CaMn2O6Sn (R3, rhombohedral), point defect Cd_Mn (site 2 of 2), 1 in 8 by HISS => calculated maximum gap around the Fermi energy 2.822 eV, calculated E_LUMO − E_HOMO 2.822 eV, total magnetic moment per cell 27 μ_B, maximum spin magnetic moment on a single atom 4.367 μ_B
AgMg6Pt5 (P2/m, monoclinic), (001) face, 6.8 Å film by PBEsol (remark: doubtful) => D(E) averaged from about 0.2 eV below to about 0.2 eV above EF 0.306 states/eV per atom
BaNb4O6 (P4/mmm, tetragonal), point defect Pb_Nb (5-fold site), 1 in 16 by r²SCAN => lattice parameter along the a axis 4.234 Å, lattice parameter c 8.200 Å, average distance from the dopant site to its 5 nearest neighbors 2.255 Å, relative change in volume per atom 1.840 %
WAs2 (C2/m), Se substituting for W, 1 in 12 by r²SCAN => D(E) averaged from about 0.4 eV below to about 0.4 eV above EF 0.361 states/eV per atom
BiC3Ti4 (P63/mmc, hexagonal), point defect Hf_Ti (6-fold site), 3.12% Hf by HSE06 => D(E) averaged from about 0.4 eV below to about 0.4 eV above EF 0.378 states/eV per atom
C15 TaV2 (Fd-3m, cubic), point defect Hf_V, 1 in 16 by WC => D(E) averaged from about 0.4 eV below to about 0.4 eV above EF 1.269 states/eV per atom
FeRhS4 (P21/c, monoclinic) by PBEsol => minimum optical phonon frequency ω_min at the Γ point (imaginary modes negative) 143.3 cm^-1
O6PbRu2 (P-31m, trigonal), (11-20) face, 10.5 Å film by MACE-MPA-0 (machine-learned potential) => specific surface energy 0.52 J/m²
scheelite-type CaMoO4 (I41/a), Si substituting for O, 1 in 16 by r²SCAN => total magnetic moment per cell 0.000 μ_B, maximum spin magnetic moment on a single atom 0.463 μ_B
WPd12 (Im-3) by PBEsol (remark: without LO-TO splitting) => ω_max(Γ) 234 cm^-1
SbTe5 (P2/m, monoclinic), point defect P_Sb, 1 in 4 by r²SCAN (remark: doubtful: the cells may differ in a second way, such as a distortion that only some of them made, so their differences needn't come from the stated change) => lattice parameter along the a axis 5.732 Å, b-axis length 4.579 Å, lattice parameter c 7.829 Å, average distance from the dopant site to its 6 nearest neighbors 3.106 Å, relative change in volume per atom 2.004 %
ZrPt5 (P2/m) by PET-OMat-S (machine-learned potential) => atomic volume 16.3 Å^3/atom
CdCsKSn (Amm2, orthorhombic), point defect Cd_Sn^{×} (site 2 of 2), 32-atom cell, from the pure elements by PBEsol => defect formation energy 1.23 eV
Al12W (Im-3, cubic), point defect Cu_Al, 1 in 48 by AM05 (remark: doubtful: it includes the strain energy of another functional's geometry) => energy of substitution 0.46 eV
NbCo3, (0001) film, about 14 Å thick, with Ir for the outermost Co by PBEsol => E_vac − EF 5.40 eV
Ba3In2Ge2 (Immm) by r²SCAN+SOC (remark: doubtful: it includes the strain energy of another functional's geometry) => formation enthalpy -0.66 eV/atom
MoNi3 (Pm-3n, cubic), point defect V_Mo^{×}, 32-atom cell, Ni-rich by PET-OMat-S (machine-learned potential) => defect formation energy 2.11 eV
hcp indium by HSE06 => D(E) averaged from about 0.4 eV below to about 0.4 eV above EF 0.425 states/eV per atom
Bi2Sb2Se3Te3, S substituting for Se (3-fold site) in a sheet, 1 in 6 by PBEsol => energy of substitution 0.07 eV
stannite-type CdCu2GeTe4, point defect Bi_Te, 12.5% Bi by HSE06 => calculated E_LUMO − E_HOMO 0.000 eV
In2PtY6 (P-62m, hexagonal), point defect Ta_Y (14-fold site), 1 in 18 by r²SCAN+SOC => D(E) averaged from about 0.4 eV below to about 0.4 eV above EF 1.123 states/eV per atom
Hf4ZrSe8Te2, neutral Se vacancy (site 8 of 8) in a sheet, 30-atom cell, from the pure elements by HSE06 (remark: doubtful: it includes the strain energy of another functional's geometry) => defect formation energy 3.79 eV
ZrTi2Sn2Se10 (C2/m) by LDA => D(E) averaged from about 0.4 eV below to about 0.4 eV above EF 0.282 states/eV per atom
NSnTi2 (P63/mmc, hexagonal) by SCAN+rVV10 => D(E) averaged from about 0.4 eV below to about 0.4 eV above EF 0.623 states/eV per atom
GaNbZn (P4/nmm, tetragonal) by PET-OMAD-S (machine-learned potential) => single-crystal elastic constant C44 9.01 GPa, νH 0.368, longitudinal wave velocity of the polycrystalline aggregate 4.769 km s⁻¹, aggregate shear-wave velocity VS 2.178 km s⁻¹, ΘD (elastic) 294.1 K
dititanium carbide (Ti2C) (P-3m1, trigonal), (10-10) face, 10.5 Å film by r²SCAN+rVV10 => E_vac − EF 2.80 eV
SrCa2Pd2 (P4/mbm), neutral Sr vacancy, 30-atom cell by PBEsol => D(E) averaged from about 0.4 eV below to about 0.4 eV above EF 0.461 states/eV per atom
Ti2Pd2Ag, (100) film, about 15 Å thick (on the ordered crystal's own axes) by HSE06 => calculated energy gap 0.00 eV
CaCoSi (P4/nmm, tetragonal), (100) face, 17.4 Å film by LDA => E_vac − EF 3.49 eV
SnTiZr (P-62m, hexagonal) by r²SCAN => lattice parameter along the a axis 7.474 Å, lattice parameter c 3.884 Å, calculated density 6.834 g/cm^3, nearest-neighbor distance averaged over all atoms 2.835 Å, Zr–neighbour distance averaged over the 11 closest atoms 3.138 Å
ordered Sr0.75Ca0.25Al2 (R3m, rhombohedral) by r²SCAN => lattice parameter along the a axis 5.788 Å, lattice parameter c 28.37 Å
HfS6VZr (R3, rhombohedral), isolated sheet, 2 layers by HSE06+D3(BJ) (remark: doubtful) => conduction band minimum below the vacuum level 5.91 eV